Calculated properties

formula; symmetry; case; method; remark; result
titanium monoboride; Pnma; dilute Ba_Ti center; r2SCAN; with a chemical potential of -0.19 eV for the replaced atom; heat of solution from its element 7.59 eV
Ti5NiSb3; P6_3/mcm; rhodium dissolved at low concentration; r2SCAN; "it replaces Ni; with a chemical potential of -0.71 eV for the replaced atom"; heat of solution from its element -0.88 eV
δ-WN; P-6m2; dilute Co solute; r2SCAN; "it replaces W; with a chemical potential of 0.0 eV for the replaced atom"; heat of solution from its element -1.01 eV
Sr2CoScAsO3; P4/nmm; aluminum dissolved at low concentration; r2SCAN; "it replaces Sc; with a chemical potential of -4.69 eV for the replaced atom"; heat of solution from its element -3.58 eV
ErPdAs; Pnma; manganese dissolved at low concentration; r2SCAN; "it replaces Er; with a chemical potential of -3.15 eV for the replaced atom"; heat of solution from its element -0.24 eV
Ti2AlO; P6_3/mmc; cobalt dissolved at low concentration; r2SCAN; "it replaces Al; with a chemical potential of -0.72 eV for the replaced atom"; heat of solution from its element 0.68 eV
Pd3B; Pnma; dilute Ti_Pd center; r2SCAN; with a chemical potential of -0.23 eV for the replaced atom; heat of solution from its element -1.31 eV
Sc5S6; C2/m; manganese dissolved at low concentration; r2SCAN; "it replaces Sc; with a chemical potential of -2.12 eV for the replaced atom"; heat of solution from its element 0.24 eV
Sr2RhO4; I41/acd; dilute Co solute; r2SCAN; "it replaces Rh; with a chemical potential of -1.2 eV for the replaced atom"; heat of solution from its element -1.60 eV
yttrium dodecaboride; Fm-3m; silicon dissolved at low concentration; r2SCAN; "it replaces B; with a chemical potential of -0.02 eV for the replaced atom"; heat of solution from its element 1.57 eV
Hf3Zn3N; Fd-3m; dilute O_N center; r2SCAN; with a chemical potential of -3.96 eV for the replaced atom; heat of solution from its element -5.23 eV
zinc-blende mercury sulfide; -; manganese dissolved at low concentration; r²SCAN+rVV10; "it replaces Hg; with a chemical potential of -0.4 eV for the replaced atom"; heat of solution from its element -2.08 eV
LaRu2As2; I4/mmm; vanadium dissolved at low concentration; r2SCAN; "it replaces Ru; with a chemical potential of 0.0 eV for the replaced atom"; heat of solution from its element 0.20 eV
L12-ordered NiPt3; -; manganese dissolved at low concentration; r2SCAN; "it replaces Ni; with a chemical potential of -0.31 eV for the replaced atom"; heat of solution from its element -2.02 eV
CaZn2; P6_3/mmc; molybdenum dissolved at low concentration; r2SCAN; "it replaces Zn; with a chemical potential of -0.34 eV for the replaced atom"; heat of solution from its element 1.61 eV
γ′-Cu3Al; -; palladium dissolved at low concentration; r2SCAN; "it replaces Cu; with a chemical potential of -0.07 eV for the replaced atom"; heat of solution from its element -0.85 eV
ScNbB4; Immm; copper dissolved at low concentration; r2SCAN; "it replaces Sc; with a chemical potential of -3.29 eV for the replaced atom"; heat of solution from its element 1.49 eV
tr3-calcium disilicide; -; ruthenium dissolved at low concentration; r2SCAN; "it replaces Si; with a chemical potential of -0.07 eV for the replaced atom"; heat of solution from its element 1.25 eV
WC-type molybdenum phosphide; -; indium dissolved at low concentration; r2SCAN; "it replaces P; with a chemical potential of -1.42 eV for the replaced atom"; heat of solution from its element 2.15 eV
Nb3VS6; P6322; dilute Si solute; r2SCAN; "it replaces V; with a chemical potential of -2.85 eV for the replaced atom"; heat of solution from its element 0.58 eV
Cu3Sn; P63/mmc; dilute Nb solute; r2SCAN; "it replaces Cu; with a chemical potential of 0.0 eV for the replaced atom"; heat of solution from its element 0.84 eV
Zr5Te4; I4/m; aluminum dissolved at low concentration; r2SCAN; "it replaces Te; with a chemical potential of -2.06 eV for the replaced atom"; heat of solution from its element 0.66 eV
titanium; P6/mmm; strontium dissolved at low concentration; r2SCAN; it replaces Ti; "heat of solution from its element 3.30 eV; heat of solution at saturation 3.30 eV; change of volume 16.2 Å³ per solute atom"
SrCuBi; P6_3/mmc; tungsten dissolved at low concentration; r²SCAN+rVV10; "it replaces Cu; with a chemical potential of 0.0 eV for the replaced atom"; heat of solution from its element 4.21 eV
CoNiSi4; P4/mmm; dilute Ga solute; r2SCAN; "it replaces Si; with a chemical potential of -0.32 eV for the replaced atom"; heat of solution from its element 0.05 eV
CaPtAl; Pnma; gold dissolved at low concentration; r2SCAN; "it replaces Pt; with a chemical potential of -2.37 eV for the replaced atom"; heat of solution from its element -1.49 eV
α-Ta5Si3; I4/mcm; dilute B solute on Si's site; r2SCAN; with a chemical potential of -1.54 eV for the replaced atom; heat of solution from its element -1.67 eV
D019 Mn3Ge; -; silicon dissolved at low concentration; r2SCAN; "it replaces Ge; with a chemical potential of -0.48 eV for the replaced atom"; heat of solution from its element -0.78 eV
trigonal V6C5; -; silicon dissolved at low concentration; r2SCAN; "it replaces V; with a chemical potential of -1.21 eV for the replaced atom"; heat of solution from its element 2.42 eV
titanium nitride; -; antimony dissolved at low concentration; r2SCAN; "it replaces Ti; with a chemical potential of -2.86 eV for the replaced atom"; heat of solution from its element 5.47 eV
Y5Pd2In4; Pbam; dilute Si solute; r2SCAN; "it replaces In; with a chemical potential of -1.03 eV for the replaced atom"; heat of solution from its element -0.73 eV
NbAs; I41md; dilute Hf solute; r2SCAN; "it replaces Nb; with a chemical potential of -1.35 eV for the replaced atom"; heat of solution from its element -1.75 eV